At the r²SCAN+rVV10 level, the reaction P-O + HCl → P-Cl + H-O of one molecule with one P-O bond in phosphosilicate glass with one P to eight Si (modelled as Si32P4O74) (at one 1.57 Å bond picked as typical, with the attacked P bonded to 4 O, and the leaving O to 1 P and 1 Si at an angle of 122° to the bond, in the product) (remark: the glass is a bond-switching model; other bonds change too) shows a Bader charge of the attacked P of 3.60 e, a Bader charge of the leaving O of -1.42 e, a Bader charge of the molecule's Cl of -0.60 e and a Bader charge of the transferred H of 0.63 e.

According to rev-vdW-DF2, subsurface H interstitial in Mo(110) (most favorable subsurface site in the top 2.15 Å for the most weakly adsorbed atom at a coverage of 10.7 H atoms per nm² (6 per supercell), the rest left on the surface) has a largest displacement of a host atom (in the cell, from all its H atoms together) of 0.18 Å and a strain energy of the host lattice (in the cell, from all its H atoms together) of 0.45 eV.

According to transition-state theory on optB88-vdW//r²SCAN+rVV10, the reaction AlMe3 → AlMe2* + Me* (AlMe3 = trimethylaluminium) at a full inhibitor layer of acetic acid (bound by AcOH → C2H3O2* + ½ H2; 6.7 per nm²) on clean Cu(111) surface (1.48 nm² slab cell, gas phase at 10 Pa) (remark: not checked against measurements; from a constrained structure, not a true saddle; the inhibitors move aside, over an unknown barrier; with estimated vibrations) has a Arrhenius activation energy of the reaction from the adsorbed state (250 °C) of 0.54 eV, a log10 of the rate constant of the reaction from the adsorbed state in s⁻¹ (250 °C) of 6.4, a log10 of the reverse rate constant in s⁻¹ (250 °C) of -3.2 and a log10 of the reaction probability per collision (250 °C) of -6.0.

At the r²SCAN on r²SCAN+rVV10 geometries level, the reaction Si-O + H2 → Si-H + H-O of one molecule with one Si-O bond in methylated silica glass (SiCOH) with equal numbers of methyl groups and Si atoms (simulation cell Si22C22O33H66) (at the bond with the lowest TS energy found) (remark: barely checked against measurements; the glass is a bond-switching model; probably about 0.2 eV too low, to judge by coupled cluster on molecules) shows an activation barrier (from the molecule's lowest state beside the bond) of 2.56 eV.

At the optB88-vdW//r²SCAN+rVV10 level, the reaction N-H* + SnCl4 → N-SnCl3* + HCl on amorphous Si2N2O surface terminated with 1.7 NH2, 3.4 OH and 3.4 NH groups per nm² (surface cell area 1.18 nm²) (remark: not checked against measurements; its edge-sharing tetrahedra may be unusually reactive; one patch of a glass that a learned potential made; the slab has a lower form) shows a reaction energy (from the separated reactants to the separated products) of 0.04 eV.

According to DD-RSH-CAM, a Ru interstitial defect in orthorhombic GeSe (remark: a lower state may be missing; less sure for a partly filled d or f shell; a charge may not be stable; this method missed its lab check) has a transition level above valence band (-1/-2) of 0.91 eV and a transition level below conduction band (-1/-2) of 0.38 eV.

According to PBE0-D3(BJ)/SMD//B3LYP-D4 with 12 explicit outer waters, the aqueous [Mo(OH)3(H2O)3]⁺/[Mo(OH)3(H2O)3] redox couple (remark: the method's mean absolute error on like measurements is 0.19 V) has a standard reduction potential vs SHE of -0.42 V.

At the LAK on r²SCAN geometries level, a Ga atom (bonded to 4 O at 1.81 to 1.87 Å) (the lower in coupling of 2 such) in amorphous In-Ga-Zn-O (In:Ga:Zn = 1:3:2) (quenched sample no. 4, free of defects) (remark: such values missed their lab check; a learned potential made the glass) shows a quadrupole coupling C_Q of ⁷¹Ga of -11.0 MHz.

According to RPBE//r²SCAN+rVV10, the etch reaction SnF4(s) + Hacac(g) → SnF3(acac)(g) + HF(g) of solid SnF4 [I4/mmm] (remark: only r2SCAN+rVV10 has a lab check's verdict) has an overall reaction energy per atom removed of 0.15 eV.

According to r²SCAN+rVV10, H2O adsorbed on β-Si3N4(0001) with 6.0 Cl and 6.0 NH per nm² (coverage 0.67 per nm², intact) (remark: at best metastable, as a reacted form is lower in r2SCAN+rVV10) has a deformation energy of the surface of 0.01 eV, a deformation energy of the adsorbate of 0.00 eV, an interaction energy of the deformed adsorbate and surface of -0.19 eV, a nonlocal dispersion term of the adsorption energy of -0.07 eV, a zero-point energy change on adsorption of 0.04 eV and a highest harmonic wavenumber of the adsorbate of 3890 cm-1.

According to r²SCAN-D4//ωB97X-D3(BJ), dissociative electron ionisation of an isolated Ru(CO)4(OH2) molecule into Ru(CO)4⁺, neutral H2O and 2 outgoing electrons (remark: not checked against measurements) has a thermochemical threshold energy at 0 K of 8.08 eV.

At the transition-state theory on optB88-vdW//r²SCAN+rVV10 (no better than guessing on published processes) level, the initial uptake of tetrakis(ethylmethylamido)hafnium with no inhibitor on bare Cu(111) versus bare amorphous HfO2 (gas-phase precursor at a pressure of 10 Pa) (remark: r2SCAN+rVV10 missed its lab check on sticking probabilities; first steps on ideal surfaces, not a film's selectivity; one patch of a glass that a learned potential made; this approach missed its lab check on selectivity; uptake on Cu(111) may be too high; uptake on bare HfO2 may be too high) shows a log10 of the uptake rate on Cu(111) over that on bare HfO2 (150 °C) of 0.0, a log10 of the uptake rate on Cu(111) over that on bare HfO2 (250 °C) of 0.0 and a log10 of the uptake rate on Cu(111) over that on bare HfO2 (350 °C) of -0.3.

According to DFT-r2SCAN, an O atom (bonded to 2 In, 1 Ga and 1 Zn; 3.12 Å from the defect) at an O vacancy holding one H (charge -1; as H on metal; the missing O was bonded to 1 In, 1 Ga and 1 Zn; nearest metals In at 1.7 Å, Ga at 1.8 Å, Zn at 2.1 Å, Zn at 2.8 Å and Ga at 3.1 Å) in InGaZnO4 (amorphous, quench rate = 3 K/ps) (remark: such values missed their lab check; a learned potential made the glass; metals trap two of the electrons, and in HSE06 such forms are almost never as stable as charge +1) has a quadrupole coupling C_Q of ¹⁷O of -2.26 MHz and a field-gradient asymmetry η of 0.43.

At the r²SCAN+rVV10 level, the reaction Ga(acac)* + F* + Sn(acac)2(g) → Ga(acac)2* + SnF(acac)(g) at a top Ga atom (originally bonded to 3 F and 2 O) on fluorinated β-Ga2O3(010), with 11.6 F per nm² (1.37 nm² cell) (remark: not checked against measurements; a state may be metastable; the surface is metastable, as it has a lower form) shows a reaction energy of the ligand's uptake of -0.48 eV.

At the r²SCAN ΔSCF level, interstitial Hf in monoclinic HfO2 [P21/c] (charge +2, atom: Hf with 7 O at 2.05 to 2.26 Å, 4.2 Å from the defect) (remark: such values missed their lab check, which had only other elements; the frozen core may make Hf's shifts 10 to 20% too large; less sure, as charge may have moved towards the hole) shows a core-level Hf 4f binding-energy shift (relative to the perfect crystal) of 0.33 eV and a final-state (screening) part of the Hf 4f shift (relative to the perfect crystal) of -0.20 eV.

At the PBEsol (partly with r²SCAN force constants) + T-matrix and Boltzmann transport level, a Bi substitutional on Zn in ZnO (charge state +1, free-carrier scattering neglected, defect concentration 1 × 10²⁰ cm⁻³) (remark: the same calculation in r2SCAN missed its lab check on dopants that give free carriers; the defect's scattering is probably a little low; the longest shear waves are probably too slow) shows a mean phonon-defect scattering rate from the force-constant change alone (0.5 THz) of 0.24 ns⁻¹ and a mean phonon-defect scattering rate from the force-constant change alone (1 THz) of 3.5 ns⁻¹.

According to DFT-HSE06, cerium-doped tetragonal-phase Hf0.25Zr0.75O2 (P42/nmc), doping level 6.25% of cation sites (unstressed, disorder represented by a single Zr23Hf7Ce2O64 quasirandom cell) (remark: not checked against measurements) has a shortest edge of the pseudocubic cell of 5.091 Å, a middle edge of the pseudocubic cell of 5.094 Å and a longest edge of the pseudocubic cell of 5.216 Å.

According to DFT-r2SCAN, V_O defect in the interface region of a-HfO2 on a-InGaZnO4 (site with 2 Ga, 1 In and 1 Zn neighbors in amorphous InGaZnO4, 5.1 Å away from interface 1, electron chemical potential at the a-InGaZnO4 VBM, with respect to O2 molecules) (remark: one site in one model; the defect moves or rebonds away from this site; not converged with the cell's size; a lower structure may be missing; not checked against measurements) has a formation energy (charge +2) of -0.51 eV.

At the r²SCAN+rVV10 level, the reaction MoO2Br2 → MoO2Br* + Br* at a full inhibitor layer of bis(dimethylamino)dimethylsilane (bound by SiMe2(NMe2)2 → SiC4H12N* + C2H6N*; 1.1 per nm²), less one molecule per cell, on pristine (100) surface of TiN (surface cell area 1.78 nm²) (remark: its electronic state is in doubt) shows a reacting Mo-Br distance at the transition state of 4.00 Å, a reacting Mo-N distance at the transition state of 2.06 Å and a reacting Br-Ti distance at the transition state of 2.78 Å.

At the HSE06-D3(BJ)//r²SCAN+rVV10 level, the etch step *TiCl + HCl(g) → *TiCl-Cl + H (on 1 O) (HCl splitting its H-Cl bond) on chlorinated (110) face of rutile-phase TiO2 carrying 2.6 terminally bound and 2.6 bridge-bonded chlorine atoms per nm² (1.15 nm² supercell) (remark: not checked against measurements; a higher saddle may lie on the way; includes the strain of a crowded layer; sensitive to the slab's thickness; the saddle covers only a later part of the step) shows an activation barrier (from the adsorbed state) of 0.13 eV, a transition-state energy (relative to the separated reactants) of -0.56 eV and an overall barrier (largest rise from any state to a later one) of 0.13 eV.

At the optB88-vdW//rev-vdW-DF2 level, cyclo[CH2CH2CH2CH2CH] on the (111) face of C54 TiSi2, Si-terminated (remark: the same calculation in rev-vdW-DF2 missed its lab check) shows a formation energy (against CH4(g) and H2(g)) of 3.38 eV.

According to PBE0-D3(BJ), the gas-phase reaction NbCl4(OMe) → NbCl4 + OMe (remark: not checked against measurements) has a bond dissociation enthalpy at 298 K of 303.6 kJ/mol and a reaction entropy at 298 K and 1 bar of 172 J/(mol K).

At the ωB97M-V//ωB97X-D3(BJ) level, the F-loss channel forming MoFCl⁻ in DEA to gaseous MoF2Cl (remark: not checked against measurements) shows a thermochemical threshold energy at 0 K of 3.49 eV.

At the DFT-r2SCAN level, an O vacancy with added 2 F near the interface of amorphous HfO2 on amorphous InGaZn4O7 (1.0 Å into the amorphous HfO2 from interface 1) (remark: one site in one model; not checked against measurements) shows a binding energy (positive if bound) relative to 2 free F atoms (charge 0 before and after) of 11.52 eV.